DFT results

| compound | space group | system | theory | remark | result |
|---|---|---|---|---|---|
| BaCa2Mg2In2 | R-3m | (11-20) surface, 5.1 Å film | DFT (PBEsol) | - | electronic density of states near the Fermi level (within about 0.2 eV) 1.168 states/eV per atom |
| TiNb2 intermetallic | No. 139 | (001) surface, 9.6 Å slab | DFT (r2SCAN) | - | electronic density of states near the Fermi level (within about 0.2 eV) 1.047 states/eV per atom |
| Mg2Zn2Al | - | (100) film, about 13 Å thick (on the ordered crystal's own axes), with Pb for the outermost Mg | DFT (PBEsol) | doubtful | electronic density of states near the Fermi level (within about 0.2 eV) 0.408 states/eV per atom |
| Sc5Co4Sn intermetallic | No. 123 | - | hybrid DFT (HSE06) | - | electronic density of states near the Fermi level (within about 0.2 eV) 0.309 states/eV per atom |
| FeCo2Ni2 | R-3m | (10-11) surface, 4.2 Å film | DFT (r2SCAN) | - | electronic density of states near the Fermi level (within about 0.2 eV) 0.915 states/eV per atom; near-EF spin polarization -69.33 %; largest atomic spin magnetic moment 3.073 μ_B |
| Zr5NiZn4 intermetallic | No. 123 | (110) surface, 9.2 Å slab | BEEF-vdW | - | electronic density of states near the Fermi level (within about 0.2 eV) 1.048 states/eV per atom |
| Fe2Y3B2N3 | No. 139 | - | hybrid DFT (HSE06) | - | electronic density of states near the Fermi level (within about 0.2 eV) 0.174 states/eV per atom; near-EF spin polarization 5.85 %; largest atomic spin magnetic moment 2.256 μ_B |
| CaAuInGa | C2/m | - | hybrid DFT (HSE06) | - | electronic density of states near the Fermi level (within about 0.2 eV) 0.258 states/eV per atom |
| TiV4Pt5 intermetallic | No. 123 | (110) surface, 7.6 Å slab | DFT (r2SCAN) | - | electronic density of states near the Fermi level (within about 0.2 eV) 1.184 states/eV per atom |
| Ru3Rh intermetallic | No. 44 | (100) surface, 8.1 Å slab | hybrid DFT (HSE06) | - | electronic density of states near the Fermi level (within about 0.2 eV) 0.948 states/eV per atom |
| (110) Ti3Hf2CN4 surface | No. 107 | 6.5 Å slab | rMS-RPBEl | - | electronic density of states near the Fermi level (within about 0.2 eV) 0.341 states/eV per atom |
| PdAuSnSb (palladium gold tin antimonide) | No. 156 | (11-20) surface, 6.3 Å slab | r²SCAN+SOC | - | electronic density of states near the Fermi level (within about 0.2 eV) 0.595 states/eV per atom |
| WReTe4 (tungsten rhenium telluride) | No. 2 | 2D slab, 2-layer | OFR2 | - | electronic density of states near the Fermi level (within about 0.2 eV) 0.315 states/eV per atom |
| Mg4NiCu intermetallic | No. 124 | (101) surface, 6.0 Å slab | DFT (PBEsol) | - | electronic density of states near the Fermi level (within about 0.2 eV) 0.557 states/eV per atom |
| BaCaCuO3 (barium calcium copper oxide) | No. 12 | (100) surface, 18.6 Å slab | DFT (PBEsol) | - | electronic density of states near the Fermi level (within about 0.2 eV) 0.114 states/eV per atom |
| NdCuSi (neodymium copper silicide) | No. 194 | - | DFT (r2SCAN) | - | electronic density of states near the Fermi level (within about 0.2 eV) 0.404 states/eV per atom; near-EF spin polarization 67.65 %; largest atomic spin magnetic moment 3.091 μ_B |
| WAl intermetallic | No. 129 | (001) surface, 11.6 Å slab | rev-vdW-DF2 | - | electronic density of states near the Fermi level (within about 0.2 eV) 0.203 states/eV per atom |
| VFe4Pt5 intermetallic | No. 123 | - | DFT (r2SCAN) | - | electronic density of states near the Fermi level (within about 0.2 eV) 0.639 states/eV per atom; near-EF spin polarization -28.27 %; largest atomic spin magnetic moment 3.279 μ_B |
| Ni3AuZn2 intermetallic | No. 123 | (101) surface, 8.0 Å slab | rMS-RPBEl | - | electronic density of states near the Fermi level (within about 0.2 eV) 0.617 states/eV per atom |
| SrMg2AuGa intermetallic | No. 107 | (100) surface, 4.4 Å slab | DFT (r2SCAN) | - | electronic density of states near the Fermi level (within about 0.2 eV) 0.631 states/eV per atom |
| TaPt2 | Immm | - | hybrid DFT (HSE06) | - | electronic density of states near the Fermi level (within about 0.2 eV) 0.422 states/eV per atom; average Fermi velocity 7.401 10⁵ m/s |
| Hf5Te4 (hafnium telluride) | No. 87 | (110) surface, 7.5 Å slab | DFT (PBEsol) | - | electronic density of states near the Fermi level (within about 0.2 eV) 0.378 states/eV per atom |
| La3Pt2NiSn3 intermetallic | - | film with its surfaces parallel to the (10-10) planes, thickness: approx. 13 Å, indexing: ordered cell | SOGGA | - | electronic density of states near the Fermi level (within about 0.2 eV) 0.514 states/eV per atom |
| Ta4C2N | R-3m | - | DFT (PBEsol) | - | electronic density of states near the Fermi level (within about 0.2 eV) 0.305 states/eV per atom |